Simulation summary

## surface reaction NH_ad → H_ad + N_ad on Rh(111) in the presence of 13.9 preadsorbed F per nm², 1.01 nm² cell
RPBE//rev-vdW-DF2 results
remark: an adsorbed atom has sunk below the surface
reverse activation barrier from the separately adsorbed products: 0.96 eV

## fragmentation of adsorbed Si<sub>2</sub>H<sub>6</sub> into adsorbed SiH<sub>3</sub>SiH<sub>2</sub> and one hydrogen adatom on the Si-terminated (112) face of tetragonal MoSi<sub>2</sub> with silicon predeposited at an areal density of 16.9 atoms/nm², 1.24 nm² cell
RPBE//rev-vdW-DF2 results
remark: the surface itself rearranges; the layer rearranges into a lower form than its reference; the layer has a lower arrangement that the search missed; counts from the reactant's rearranged layer
reverse activation barrier from the separately adsorbed products: 1.71 eV

## surface reaction HCl_ad → Cl_ad + H_ad on Mo(110) in the presence of 8.0 preadsorbed N per nm², 1.12 nm² cell
rev-vdW-DF2 results
remark: this method missed its lab check on clean surfaces' barriers
reverse activation barrier from the separately adsorbed products: 1.71 eV

## the reaction CH3CH2OH* → CH2CH2OH* + H* on Ru(0001) precovered with 1.3 PhEt per nm², 1.59 nm² cell, PhEt: ethylbenzene
RPBE//rev-vdW-DF2 results
reverse activation barrier from the separately adsorbed products: 1.09 eV

## reaction HCl* → Cl* + H* on Al-terminated θ-CuAl2(001) precovered with 5.5 Cl per nm², 1.46 nm² cell
r2SCAN+rVV10//rev-vdW-DF2 results
remark: the same calculation in rev-vdW-DF2 missed its lab check on clean surfaces' barriers
reverse activation barrier from the separately adsorbed products: 1.51 eV

## SiCl<sub>4</sub>* dissociation into SiCl<sub>3</sub>* and Cl* on Si-terminated C54 TiSi<sub>2</sub>(111) with 8.8 Si adatoms per nm², 1.36 nm² cell
RPBE//rev-vdW-DF2 results
remark: DFT didn't follow the whole path
reverse activation barrier from the separately adsorbed products: 1.48 eV
energy of the transition state relative to the gas-phase reactant: 1.25 eV

## decomposition of adsorbed CH<sub>2</sub>CHC to adsorbed CH<sub>2</sub> and CHC over Co/Si-terminated CoSi(100) with 15.4 preadsorbed silicon atoms per square nanometer, 1.17 nm² cell
RPBE//rev-vdW-DF2 results
remark: the surface itself rearranges; the barrier may be too high, as the path starts above the reactants' lowest state
reverse activation barrier from the separately adsorbed products: 2.69 eV

## reaction Al(CH3)3* → Al(CH3)2* + CH3* on Al/Ni-terminated NiAl(110) precovered with 7.5 Cl per nm², 0.94 nm² cell
RPBE//rev-vdW-DF2 results
remark: the layer rearranges into a higher form than its reference, and a lower one may exist
reverse activation barrier from the separately adsorbed products: 1.17 eV

## transfer of one hydrogen atom from SiH<sub>2</sub>Cl<sub>2</sub>* to the surface, leaving SiHCl<sub>2</sub>*, on Ni/Si-terminated NiSi(111) with Si preadsorbed at an areal density of 2.6 nm⁻², 1.16 nm² cell
RPBE//rev-vdW-DF2 results
reverse activation barrier from the separately adsorbed products: 1.24 eV
energy of the transition state relative to the gas-phase reactant: 0.71 eV

## Si<sub>2</sub>Cl<sub>6</sub>* dissociation into SiCl<sub>2</sub>SiCl<sub>3</sub>* and Cl* on Si-terminated CoSi<sub>2</sub>(111) with 2.7 preadsorbed Co atoms per nm², 1.12 nm² cell
r2SCAN+rVV10//rev-vdW-DF2 results
remark: the same calculation in rev-vdW-DF2 missed its lab check on clean surfaces' barriers; may include the slab's own magnetism; an adsorbate has partly split; DFT didn't follow the whole path; the saddle is mainly another motion than the bond's breaking
reverse activation barrier from the separately adsorbed products: 1.74 eV

## formation of 2 O* from surface-bound O<sub>2</sub> on the (111) facet of Ir with an adlayer of 1.9 acetylacetonate ligands per nm², 1.61 nm² cell, acac: acetylacetonate
optB88-vdW//rev-vdW-DF2 results
remark: the same calculation in rev-vdW-DF2 missed its lab check on clean surfaces' barriers; the barrier may be too high, as the path starts above the reactants' lowest state
reverse activation barrier from the separately adsorbed products: 2.40 eV